A Zn atom (bonded to 4 O; 3.80 Å from the defect) at an O vacancy holding one H (charge +1; as H on metal; the missing O was bonded to 2 In and 1 Zn; nearest metals Zn at 1.8 Å, In at 2.1 Å, In at 2.1 Å, Ga at 3.3 Å and Zn at 3.5 Å) in amorphous InGaZnO4 (cooled at 3 K/ps) was studied in r2SCAN (remark: such values missed their lab check; a learned potential made the glass), where its ⁶⁷Zn quadrupole coupling constant (C_Q) equals -21.0 MHz and its quadrupolar asymmetry parameter η$_Q$ equals 0.87.